PET-OMat-S (machine-learned potential) predicts that VGeAs [No. 107] (keeping the NbGeAs lattice) has a lowest optical-branch frequency at the BZ center (negative for an imaginary mode) of 123.2 cm^-1.

DFT (r2SCAN) gives the copper zinc tin oxide CuZnSn₂O₆ [No. 146] (remark: doubtful: the run may have ended in a false, metastable or unconverged electronic or spin state) a lowest optical-branch frequency at the BZ center (negative for an imaginary mode) of -1482 cm^-1.

PET-OMAD-S (machine-learned potential) predicts that Sr₆SiGeO₂ [No. 44] (under 1 GPa pressure) has a lowest optical-branch frequency at the BZ center (negative for an imaginary mode) of 14.60 cm^-1.

r2SCAN+rVV10 gives Sn₃Ge₃Se₂Te₄ [No. 8] (remark: doubtful: the cell's symmetry or starting geometry may have kept it from a lower structure) a lowest optical-branch frequency at the BZ center (negative for an imaginary mode) of 45.50 cm^-1.

DFT (r2SCAN) predicts that Al₂PSb [No. 26] (under 6 GPa pressure) has a lowest optical-branch frequency at the BZ center (negative for an imaginary mode) of 50.14 cm^-1, a directionally averaged lattice thermal conductivity κ_L at 300 K of 30.97 W m-1 K-1 and a lattice thermal conductivity (κ_xx + κ_yy + κ_zz)/3 at 300 K with one isotope per element of 31.45 W m-1 K-1.

PET-MAD-S 1.6 (machine-learned potential) predicts that Li2AuAs [Cmcm] has a lowest optical-branch frequency at the BZ center (negative for an imaginary mode) of -46.09 cm^-1.

rVV10 gives Sn₂S₃Se [No. 12] a lowest optical-branch frequency at the BZ center (negative for an imaginary mode) of 41.06 cm^-1.

DFT (r2SCAN) gives MnIn₂S₂Se₂ [No. 1] a lowest optical-branch frequency at the BZ center (negative for an imaginary mode) of 70.66 cm^-1.